Simulation summary

DFT (LDA) run on CaAuBi (F-43m), (110) surface, 14.5 Å film finished: work function Φ = 3.37 eV
HSE06+D3(BJ) run on TiTe5 (No. 63), free-standing 2D crystal, 2-layer (remark: doubtful) finished: work function Φ = 4.33 eV
DFT-r2SCAN run on LaPt2Ge (Pnma), (100) surface, 11.4 Å film finished: work function Φ = 4.63 eV
DFT-HSE06 run on LaZr2Ga2 (I4/mmm), (100) surface, 8.5 Å film finished: work function Φ = 3.32 eV
rev-vdW-DF2 run on W2MoGe2Si4 (I4mm), (110) surface, 6.9 Å film finished: work function Φ = 4.54 eV
HSE12 run on Bi2NbCaO8(010) (No. 65), d_slab = 7.1 Å finished: work function Φ = 6.29 eV
r2SCAN+rVV10+SOC run on TaHfSe2Te2 (No. 10), free-standing 2D crystal, 3-layer finished: work function Φ = 4.67 eV
SOGGA run on L12 Ru3Nb(311) (No. 221), d_slab = 7.0 Å finished: work function Φ = 4.31 eV
DFT-PBEsol run on CaHfIr (P4/nmm), (100) surface, 4.5 Å film finished: work function Φ = 2.69 eV
DFT-HSE06 run on Zn2ZrY(110) (No. 225), d_slab = 7.2 Å finished: work function Φ = 3.78 eV
DFT-r2SCAN run on CrCo5 (Amm2), (010) surface, 6.1 Å film (remark: doubtful) finished: work function Φ = 4.48 eV
DFT (LDA) run on AlCo2U2(100) (No. 127), d_slab = 14.0 Å finished: work function Φ = 3.30 eV
DFT-HSE06 run on Fe2BaSi2(101) (No. 139), d_slab = 7.6 Å (remark: doubtful) finished: work function Φ = 3.23 eV
r2SCAN+D3(BJ) run on Sb2S2Te (No. 160), free-standing 2D crystal, 3-layer (remark: doubtful) finished: work function Φ = 3.98 eV
DFT-PBEsol run on Nb4TiC4(001) (No. 87), d_slab = 8.9 Å finished: work function Φ = 3.86 eV
DFT-r2SCAN run on TiSc4Sb5, (001)-oriented film, ~14 Å thick ({100} of the parent cubic lattice), outermost Sc replaced by La finished: work function Φ = 4.66 eV
DFT (LDA) run on TiHf2Se4Te2, V_Hf^0 (next to 3 Se and 3 Te) in a sheet, 27-atom host supercell (remark: doubtful) finished: work function Φ = 5.58 eV
SG4 run on Ag3ZnIn8, (111) film, about 11 Å thick finished: work function Φ = 3.89 eV
HISS+SOC run on AgLaMgCa(110) (No. 99), d_slab = 8.0 Å finished: work function Φ = 3.02 eV
DFT-HSE06 run on RhTa(001) (No. 129), d_slab = 6.0 Å finished: work function Φ = 4.07 eV
DFT-PBEsol run on GaNi2Hf2, (101)-oriented film, approximately 12 Å thick, indexed in the ordered unit cell, with Co on the outermost Ni sites finished: work function Φ = 3.68 eV
DFT-r2SCAN run on Ni6Y2B, (111)-oriented film, film thickness ~9 Å, plane indexed on the ordered lattice finished: work function Φ = 3.72 eV
DFT-PBEsol run on InAuMgCa(110) (No. 12), d_slab = 12.4 Å finished: work function Φ = 3.89 eV
DFT-PBEsol run on CuZrGe(001) (No. 129), d_slab = 13.3 Å finished: work function Φ = 3.21 eV
DFT-r2SCAN run on LaPdPb (P-62m), (10-10) surface, 6.7 Å film finished: work function Φ = 2.88 eV
rMS-RPBEl run on TaAu5, (10-10) film, about 13 Å thick ({11-20} on the underlying hexagonal axes), with Hg for the outermost Au finished: work function Φ = 4.23 eV
GAM run on In2YBa(110) (No. 123), d_slab = 13.8 Å finished: work function Φ = 2.97 eV
DFT-r2SCAN run on Nb2WMo (P4/mmm), (110) surface, 6.8 Å film finished: work function Φ = 4.67 eV
r2SCAN+SOC run on Mo8W2Ta(001) (No. 12), d_slab = 5.9 Å finished: work function Φ = 3.82 eV
DFT-PBEsol run on Al4CrHf(001) (No. 51), d_slab = 19.7 Å finished: work function Φ = 4.27 eV
DFT-r2SCAN run on AlZnHf4N2(11-20) (No. 187), d_slab = 8.0 Å finished: work function Φ = 3.17 eV
DFT-PBEsol run on Y2Sc3 (I4/mmm), (110) surface, 7.1 Å film finished: work function Φ = 3.04 eV